Calculated properties

With the study of a defect (r²SCAN, against HSE06's band edges), we obtain for an oxygen vacancy defect in cubic strontium aluminum niobate (Sr₂AlNbO₆) (Fm3̄m, #225) an E_form (mid-gap Fermi level, growth conditions favoring the defect) of -0.94 eV.

Calculations on a sulfur vacancy defect in trigonal ordered ZnSe₀.₂S₀.₈ (P3m1, #156) with the study of a defect (r²SCAN+rVV10, against HSE06's band edges) yield an E_form (mid-gap Fermi level, growth conditions favoring the defect) of 1.99 eV.